At the DFT (r2SCAN) level, PtLaB (space group P2_13) shows a bulk modulus of 132 GPa.